DFT results

compound	case	method	net Bader charge of Nb [e]	Hirshfeld spin moment of Nb [μ_B]	net spin magnetization [μ_B]	nearest-neighbour Nb–C distance [angstrom]
one Nb atom on free-standing graphene with a divacancy rebuilt as three pentagons and three heptagons	where it lands	r²SCAN+rVV10	1.29	1.40	1	2.24